Within PBEsol, AlAg (P-6m2) is found to have a cell parameter a of 2.918 Å, a length of lattice vector c of 4.388 Å, a ρ of 6.921 g/cc, an avg. NN distance rNN of 2.766 Å and a shortest interatomic contact of 2.766 Å.
Within PBE+D3(BJ), LaSbTe (P4/nmm) (remark: doubtful) is found to have a density of states within about 0.2 eV of the Fermi energy of 0.162 states/eV per atom.